Simulation summary

Crystal	Space group	Method	Remark	Result
NbFe3B2	Cmmm	DFT-r2SCAN	-	size of the B NMR quadrupolar coupling C<sub>Q</sub> 0.602 MHz; highest nuclear quadrupole resonance frequency of boron 0.301 MHz
Ca<sub>4</sub>Co<sub>3</sub>In<sub>16</sub>	P4/mmm	DFT-r2SCAN	-	heat of formation -0.26 eV atom⁻¹
LaMgRu	P-62m	DFT-r2SCAN	-	electronic density of states at the Fermi level N(E<sub>F</sub>) 0.68 per eV per atom
K<sub>5</sub>LiGe<sub>2</sub>O<sub>7</sub>	P2<sub>1</sub>/c	DFT-r2SCAN	-	minimum germanium–oxygen bond distance d<sub>min</sub> 1.74 Å; minimum lithium–oxygen bond distance d<sub>min</sub> 1.91 Å; minimum potassium–oxygen bond distance d<sub>min</sub> 2.63 Å
Ba<sub>2</sub>Mg<sub>15</sub>Zn<sub>2</sub>	R-3m	DFT-r2SCAN	-	nearest-neighbour Zn–Zn distance 2.73 Å; nearest-neighbour Mg–Mg distance 3.00 Å; minimum barium–magnesium bond distance d<sub>min</sub> 3.75 Å
MgCN<sub>2</sub>	I-42d	DFT-r2SCAN	-	basal-plane hole effective mass 6.9 m_e; hole effective mass along the c axis 2.2 m_e
CsTmCdBr<sub>6</sub>	P312	DFT-HSE06	4f levels left out	calculated minimum direct band gap 4.70 eV
Rh<sub>5</sub>IrGa<sub>6</sub>	Immm	DFT-r2SCAN	-	ε<sub>2</sub>^inter(3 eV) 12; ε<sub>2</sub>^inter(5 eV) 5.0
Mg<sub>14</sub>ZnSn	Amm2	DFT-r2SCAN	-	PDOS(E<sub>F</sub>) of zinc 3d orbitals per eV per atom of Zn 0.007; PDOS(E<sub>F</sub>) of tin 5s orbitals per eV per atom of Sn 0.054; PDOS(E<sub>F</sub>) of tin 5p orbitals per eV per atom of Sn 0.56
BiRhO<sub>3</sub>	R3c	DFT-r2SCAN	-	E_above_hull 37 meV per atom; cohesive energy per atom 4.31 eV atom⁻¹; D<sub>calc</sub> 9.65 g/cc; spin-orbit-corrected formation energy per atom -0.972 eV atom⁻¹
Y<sub>3</sub>RhPd<sub>2</sub>	P4/mmm	DFT-r2SCAN	metallic, and in good metals electrons carry most of the heat	B/G ratio 3.28; longitudinal sound velocity 4.32 km/s; v<sub>t</sub> 2.01 km/s; average sound speed v<sub>avg</sub> 2.27 km/s; T<sub>Debye</sub> 245 K; minimum lattice thermal conductivity 0.61 W/m·K
Nb<sub>2</sub>CuSi<sub>2</sub>	C2/m	DFT-r2SCAN	-	minimum copper–silicon bond distance d<sub>min</sub> 2.25 Å; minimum niobium–silicon bond distance d<sub>min</sub> 2.62 Å
Ba<sub>2</sub>LaNbO<sub>6</sub>	P2<sub>1</sub>/c	DFT-r2SCAN	-	mean Ba Bader volume 23.7 Å^3; mean La Bader volume 17.8 Å^3; mean Nb Bader volume 8.9 Å^3; mean O Bader volume 14.6 Å^3
Mg<sub>3</sub>Rh<sub>3</sub>CuZn<sub>2</sub>	P-62m	DFT-r2SCAN	-	PDOS(E<sub>F</sub>) of rhodium 4d orbitals per eV per atom of Rh 0.41; PDOS(E<sub>F</sub>) of copper 3d orbitals per eV per atom of Cu 0.066; PDOS(E<sub>F</sub>) of zinc 3d orbitals per eV per atom of Zn 0.007
Na2AlSi3O8(OH)	P-1	DFT-r2SCAN	-	B/G ratio 1.58; longitudinal sound velocity 6.32 km/s; v<sub>t</sub> 3.70 km/s; average sound speed v<sub>avg</sub> 4.11 km/s; T<sub>Debye</sub> 528 K; minimum lattice thermal conductivity 1.4 W/m·K
Mg<sub>3</sub>Rh<sub>5</sub>Si<sub>2</sub>	P4/mbm	DFT-r2SCAN	-	spectral reflectance R(λ) at 450 nm 48 %; spectral reflectance R(λ) at 550 nm 54 %; spectral reflectance R(λ) at 633 nm 57 %; spectral reflectance R(λ) at 650 nm 58 %
RhAuAl<sub>2</sub>	P4/mmm	DFT-r2SCAN	-	mean atoms-in-molecules (AIM) charge on Rh -2.29 e; mean atoms-in-molecules (AIM) charge on Au -1.63 e; mean atoms-in-molecules (AIM) charge on Al 1.96 e
Sr<sub>2</sub>Ca<sub>3</sub>Ga<sub>4</sub>	P2<sub>1</sub>/c	DFT-r2SCAN	metallic, and in good metals electrons carry most of the heat	B/G ratio 1.81; longitudinal sound velocity 3.83 km/s; v<sub>t</sub> 2.16 km/s; average sound speed v<sub>avg</sub> 2.40 km/s; T<sub>Debye</sub> 230 K; minimum lattice thermal conductivity 0.47 W/m·K
Y<sub>2</sub>Cu<sub>3</sub>Si	Fmmm	DFT-r2SCAN	-	L* 84; a* value -4; CIE 1976 b* coordinate 24; chroma (C*<sub>ab</sub>) 24
K<sub>3</sub>SrAc<sub>2</sub>O<sub>6</sub>	C2/m	DFT-r2SCAN	-	average volume per atom 19.5 Å^3/atom
LaHCl<sub>2</sub>	P6<sub>3</sub>/mmc	r²SCAN with spin–orbit coupling	-	spin splitting ΔE<sub>VB</sub> 0.00 meV; valence-band spin-splitting constant 0.00 eV Å; magnitude of the conduction-band spin splitting 0.00 meV; linear spin-splitting coefficient of the conduction band 0.00 eV Å
Rb<sub>3</sub>NdHo<sub>2</sub>Te<sub>6</sub>	C2/m	r²SCAN+rVV10	-	DOS effective mass m<sub>d</sub>* of the conduction band 1.3 m_e; conduction-band effective DOS at room temperature 3.9e+19 per cm³; gap to the next-higher conduction band 0.21 eV; effective hole mass 0.53 m_e; valence band DOS mass 1.0 m_e; effective density of states at the valence band edge at room temperature 2.6e+19 per cm³
Mg<sub>30</sub>CrTiO<sub>32</sub>	P4/mmm	r²SCAN+U	-	total magnetic moment per atom 0.03 Bohr magnetons per atom
ZrH<sub>2</sub>Cl<sub>6</sub>	C2/c	r²SCAN+rVV10 shifted to the HSE06 gap	-	index of refraction at 37° to the a-axis for a wavelength of 589 nm 1.80; refractive index along the b axis at 589 nm 1.82; n (λ = 589 nm, E at 29° to c) 1.87
CsSrCuBr4	P21/m	r²SCAN+rVV10 shifted to the HSE06 gap	-	long-wavelength refractive index 1.81; optical permittivity ε<sub>opt</sub> 3.27; real part of the complex refractive index at 589 nm 1.84; static electronic birefringence 0.036; refractive-index anisotropy at 589 nm 0.039; V-number 34
Fe<sub>2</sub>V<sub>4</sub>O<sub>13</sub>	P2<sub>1</sub>/c	r²SCAN+U	-	Fe 3d PDOS per atom integrated over occupied states 5.5; iron 3d band centre (filled states only, valence band top at zero) -5.55 eV; V 3d PDOS per atom integrated over occupied states 2.9; vanadium 3d band centre (filled states only, valence band top at zero) -3.22 eV; O 2p PDOS per atom integrated over occupied states 4.8; oxygen 2p band centre (filled states only, valence band top at zero) -2.30 eV
C<sub>18</sub>H<sub>12</sub>N<sub>4</sub>	P-1	r²SCAN+rVV10	-	electron effective mass along a direction 16° from [1−1−1] 0.83 m_e; electron effective mass along a direction 7° from [110] 6.4 m_e; electron effective mass along a direction 18° from [101] 13 m_e
Ag<sub>2</sub>Au<sub>9</sub>Sn	P4/mmm	DFT-r2SCAN	-	free-carrier plasma frequency 6.72 eV; r.m.s. Fermi speed 9.87 ×10⁵ m/s; ρλ 11.2 ×10⁻¹⁶ Ω m²; smallest intraband plasma frequency 6.51 eV; maximum plasma frequency 6.83 eV; figure of merit ρλ along the optimal transport axis 10.9 ×10⁻¹⁶ Ω m²
Mg<sub>6</sub>Ga<sub>5</sub>Bi	Cmmm	DFT-r2SCAN	-	N(E<sub>F</sub>) including spin-orbit coupling 0.36 per eV per atom
Ru<sub>5</sub>CuAl<sub>6</sub>	Immm	DFT-r2SCAN	-	PDOS(E<sub>F</sub>) of ruthenium 4d orbitals per eV per atom of Ru 0.68; PDOS(E<sub>F</sub>) of copper 3d orbitals per eV per atom of Cu 0.13; PDOS(E<sub>F</sub>) of aluminum 3p orbitals per eV per atom of Al 0.14
TaNi<sub>15</sub>Cu<sub>4</sub>	P4/mmm	DFT-r2SCAN	-	average volume per atom 11.0 Å^3/atom
tetragonal KSbF<sub>6</sub>	P4<sub>2</sub>/mcm	DFT-r2SCAN	-	basal-plane hole effective mass 19 m_e; hole effective mass along the c axis 8.1 m_e